DFT results

crystal; symmetry; method; volume [Å³/atom]
hexagonal Zr6NiTe2; P-62m; r2SCAN; 21.3